Task: estimate the MACE-MPA-0 (machine-learned potential) result for Cs2 Ir1 Na1 O6 in Fm3̄m, cubic.
Answer: frequency of the lowest Γ-point optical mode (negative values denote imaginary frequencies) 76.32 cm⁻¹

Task: estimate the MACE-MPA-0 (machine-learned potential) result for Ba3MgTa2Se9 in P-3m1.
Answer: frequency of the lowest Γ-point optical mode (negative values denote imaginary frequencies) -54.05 cm⁻¹

Q: What does SevenNet-0 (machine-learned potential) give for Co9 Cu1 Ta1 W1 in R3m, rhombohedral?
A: The frequency of the lowest Γ-point optical mode (negative values denote imaginary frequencies) is 76.00 cm⁻¹.

Q: What does PET-OMAD-S (machine-learned potential) give for C3 Pb1 Ti4 in R3̄m, rhombohedral?
A: The frequency of the lowest Γ-point optical mode (negative values denote imaginary frequencies) is 55.67 cm⁻¹.

Task: estimate the DFT-PBEsol result for ordered Cd₀.₅Zn₀.₅Se₀.₅Te₀.₅ in R3m, rhombohedral.
Answer: frequency of the lowest Γ-point optical mode (negative values denote imaginary frequencies) 35.36 cm⁻¹

Task: estimate the DFT-PBEsol result for Nb10 Pd1 Pt1 in C2/m, monoclinic.
Answer: frequency of the lowest Γ-point optical mode (negative values denote imaginary frequencies) -44.22 cm⁻¹

Task: estimate the PET-OMAD-S (machine-learned potential) result for ordered AuAl₀.₅Ga₀.₅Se₂ in I4̄, tetragonal.
Answer: frequency of the lowest Γ-point optical mode (negative values denote imaginary frequencies) -31.44 cm⁻¹

Task: estimate the PET-OMAD-S+D3(BJ) (machine-learned potential) result for Ba2Sr2SnGeS8 in Pm.
Answer: frequency of the lowest Γ-point optical mode (negative values denote imaginary frequencies) -45.00 cm⁻¹

Q: What does SevenNet-l3i5 (machine-learned potential) give for C5 Hf1 Nb4 in R3̄m, rhombohedral?
A: The frequency of the lowest Γ-point optical mode (negative values denote imaginary frequencies) is 87.32 cm⁻¹.

Q: What does DFT (LDA) give for MgZrIrAl in F-43m?
A: The frequency of the lowest Γ-point optical mode (negative values denote imaginary frequencies) is 158.9 cm⁻¹.

Task: estimate the PET-MAD-S 1.6+D3(BJ) (machine-learned potential) result for K1 Na1 Rb1 Sb1 in P6̄m2, hexagonal.
Answer: frequency of the lowest Γ-point optical mode (negative values denote imaginary frequencies) 39.10 cm⁻¹

Task: estimate the rVV10 result for Br1 Cl1 F1 H3 Pb1 in Pnma, orthorhombic.
Answer: frequency of the lowest Γ-point optical mode (negative values denote imaginary frequencies) 15.48 cm⁻¹

Task: estimate the DFT-PBEsol result for Bi1 Cs1 Sr1 in P4/nmm, tetragonal.
Answer: frequency of the lowest Γ-point optical mode (negative values denote imaginary frequencies) 32.65 cm⁻¹, strong-absorption edge at α = 10 × 10⁴ cm⁻¹ 1.721 eV, R(589 nm) 36.95 %, n(589 nm) 3.796, extinction coefficient at 589 nm 1.039 and n(193 nm) 0.960

Q: What does MACE-MPA-0 (machine-learned potential) give for Ga4AlAs5 in I-4 (+1% biaxial strain in the (001) plane)?
A: The frequency of the lowest Γ-point optical mode (negative values denote imaginary frequencies) is 84.34 cm⁻¹.

Task: estimate the DFT-r2SCAN result for Ag1 Co4 Ru5 in P4/mmm, tetragonal (remark: doubtful).
Answer: frequency of the lowest Γ-point optical mode (negative values denote imaginary frequencies) 59.07 cm⁻¹

Task: estimate the MACE-MPA-0 (machine-learned potential) result for ordered Cs₁.₅Na₁.₅Sb in P3m1, trigonal.
Answer: frequency of the lowest Γ-point optical mode (negative values denote imaginary frequencies) 22.35 cm⁻¹

Task: estimate the DFT-PBEsol result for Mg1 Pt2 in Pnma, orthorhombic.
Answer: frequency of the lowest Γ-point optical mode (negative values denote imaginary frequencies) 62.96 cm⁻¹

Task: estimate the r²SCAN+D3(BJ) result for C₈H₄N₂Se₂ in P2₁/c, monoclinic (at a pressure of 1 GPa).
Answer: frequency of the lowest Γ-point optical mode (negative values denote imaginary frequencies) 37.42 cm⁻¹

Task: estimate the DFT-PBEsol result for Cr1 N3 Nb1 V1 in I4mm, tetragonal (remark: doubtful).
Answer: frequency of the lowest Γ-point optical mode (negative values denote imaginary frequencies) -35.38 cm⁻¹

Q: What does DFT-r2SCAN give for Ga3 Mg1 in Pm3̄m, cubic?
A: The frequency of the lowest Γ-point optical mode (negative values denote imaginary frequencies) is 100.1 cm⁻¹.

Q: What does MACE-MPA-0 (machine-learned potential) give for B6 Ti1 V1 in Cm, monoclinic?
A: The frequency of the lowest Γ-point optical mode (negative values denote imaginary frequencies) is 263.2 cm⁻¹.

Q: What does PET-OMat-S (machine-learned potential) give for Co3Mn2Al2Ni in P-4m2?
A: The frequency of the lowest Γ-point optical mode (negative values denote imaginary frequencies) is 144.0 cm⁻¹.

Q: What does EAM (force field) give for Mo5 Ti3 in Cmmm, orthorhombic?
A: The frequency of the lowest Γ-point optical mode (negative values denote imaginary frequencies) is 144.8 cm⁻¹.

Task: estimate the rVV10 result for C₂H₄Sb₄ in Cc, monoclinic.
Answer: frequency of the lowest Γ-point optical mode (negative values denote imaginary frequencies) 20.90 cm⁻¹

Q: What does MACE-MPA-0 (machine-learned potential) give for In4 O12 Sc1 Y3 in Pm, monoclinic?
A: The frequency of the lowest Γ-point optical mode (negative values denote imaginary frequencies) is -79.39 cm⁻¹.

Task: estimate the MACE-MPA-0 (machine-learned potential) result for O4 Se1 Sr5 in C2/m, monoclinic.
Answer: frequency of the lowest Γ-point optical mode (negative values denote imaginary frequencies) 60.08 cm⁻¹

Task: estimate the DFT-PBEsol result for TiTaCo4Pt2 in Pmm2.
Answer: frequency of the lowest Γ-point optical mode (negative values denote imaginary frequencies) 108.1 cm⁻¹

Task: estimate the DFT-HSE06 result for Tl1 Y3 in Pm3̄m, cubic.
Answer: frequency of the lowest Γ-point optical mode (negative values denote imaginary frequencies) 79.47 cm⁻¹

Q: What does PET-OMat-S (machine-learned potential) give for Ge1 La3 N2 in I4/mmm, tetragonal?
A: The frequency of the lowest Γ-point optical mode (negative values denote imaginary frequencies) is 59.37 cm⁻¹.

Task: estimate the vdW-DF2 result for TiIr2Ge in Fm-3m.
Answer: frequency of the lowest Γ-point optical mode (negative values denote imaginary frequencies) -80.66 cm⁻¹

Task: estimate the DFT-r2SCAN result for K1 Li1 Te2 Zn1 in I4̄m2, tetragonal.
Answer: frequency of the lowest Γ-point optical mode (negative values denote imaginary frequencies) 70.09 cm⁻¹

Task: estimate the SevenNet-l3i5 (machine-learned potential) result for As1 Nd1 Sc1 in I4/mmm, tetragonal.
Answer: frequency of the lowest Γ-point optical mode (negative values denote imaginary frequencies) 68.99 cm⁻¹